- a-InGaZnO$_4$, O atom (neighbours Ga at 1.91 Å (which has 4 O), Ga at 1.92 Å (4 O), Ga at 1.97 Å (5 O), Zn at 2.06 Å (6 O)), undefected host, quenched structure no. 2, broadening width 1 eV, energies corrected to reproduce the experimental peak in ZnO: r2SCAN with a full core hole (remark: such values missed their lab check; a learned potential made the glass) oxygen K-edge photoabsorption onset (defined by σ reaching 0.25 Mb) 532.95 eV, normalized first moment of the O K-edge XAS spectrum over 528–548 eV 539.24 eV, X-ray absorption peak energy E$_p$ (O K edge, 1st of 2 peaks) 534.8 eV, energy of the 2nd of 2 peaks in the O K-edge XANES 540.0 eV
- amorphous In-Ga-Zn oxide (In:Ga:Zn = 2:2:1), O atom (neighbours Ga at 1.84 Å (which has 4 O), In at 2.20 Å (6 O), In at 2.32 Å (6 O), In at 2.40 Å (5 O)), defect-free, quenched sample 3, 1 eV broadening, energy scale calibrated to ZnO's measured peak: LAK with a full core hole on r2SCAN geometries (remark: such values missed their lab check; a learned potential made the glass) oxygen K-edge photoabsorption onset (defined by σ reaching 0.25 Mb) 531.73 eV, normalized first moment of the O K-edge XAS spectrum over 528–548 eV 538.25 eV, X-ray absorption peak energy E$_p$ (O K edge, 1st of 3 peaks) 533.2 eV, energy of the 2nd of 3 peaks in the O K-edge XANES 538.3 eV, energy of the 3rd of 3 peaks in the O K-edge XAS spectrum 544.8 eV
- In-Ga-Zn oxide (amorphous, 4:1:1 metal atomic ratio), O atom (of a hydroxyl; neighbours In at 2.12 Å (which has 5 O), In at 2.21 Å (6 O), Zn at 2.36 Å (5 O); H at 0.984 Å; 0.98 Å from the defect) at interstitial H (charge +1; as a hydroxyl; nearest metals Ga at 2.5 Å, In at 2.5 Å, In at 2.5 Å, Zn at 2.7 Å and In at 3.3 Å), broadening = 1 eV, energy calibrated to expt. ZnO peak: LAK with a full core hole on r2SCAN geometries (remark: such values missed their lab check; a learned potential made the glass) oxygen K-edge photoabsorption onset (defined by σ reaching 0.25 Mb) 533.24 eV, normalized first moment of the O K-edge XAS spectrum over 528–548 eV 539.34 eV, X-ray absorption peak energy E$_p$ (O K edge, 1st of 3 peaks) 534.8 eV, energy of the 2nd of 3 peaks in the O K-edge XANES 536.7 eV, energy of the 3rd of 3 peaks in the O K-edge XAS spectrum 542.9 eV
- In-Ga-Zn oxide (amorphous, 1:3:6 metal atomic ratio), O atom (neighbours Ga at 1.84 Å (which has 4 O), Zn at 2.04 Å (4 O), Zn at 2.06 Å (4 O), In at 2.20 Å (6 O); 3.68 Å from the defect) at an O vacancy (charge +2; the missing O was bonded to 2 In, 1 Ga and 1 Zn; nearest metals In at 2.0 Å, Zn at 2.2 Å, Ga at 2.3 Å, In at 2.7 Å and Zn at 3.3 Å), broadening = 1 eV, energy calibrated to expt. ZnO peak: LAK with a full core hole on r2SCAN geometries (remark: such values missed their lab check; a learned potential made the glass; includes a lasting rearrangement of the glass) oxygen K-edge photoabsorption onset (defined by σ reaching 0.25 Mb) 532.43 eV, normalized first moment of the O K-edge XAS spectrum over 528–548 eV 538.61 eV, X-ray absorption peak energy E$_p$ (O K edge, 1st of 3 peaks) 534.4 eV, energy of the 2nd of 3 peaks in the O K-edge XANES 537.4 eV, energy of the 3rd of 3 peaks in the O K-edge XAS spectrum 542.5 eV